crystal; method; remark; TS Ru···C distance (bond cleavage) [Å]; imaginary frequency of the transition state (magnitude, rigid slab) [1/cm]; net Bader charge on the adsorbate in the activated complex [e]; zero-point energy correction to the forward activation energy [eV]
the reaction Ru(cyclo[C(CH2CH3)CCHCHCH])(EtCp)* → Ru(EtCp)* + cyclo[C(CH2CH3)CCHCHCH]* on Ru(10-15); rev-vdW-DF2; the barrier may be too low, as DFT didn't follow the whole path; 2.60; 76; -0.56; 0.00